{"compound": "Sr6Nb2O11", "space_group": "P1, triclinic", "method": "DFT-r2SCAN", "highest polar longitudinal frequency [cm-1]": 784}
{"compound": "LaYSe3", "space_group": "Pnma", "method": "r²SCAN and r²SCAN+rVV10", "highest polar longitudinal frequency [cm-1]": 237}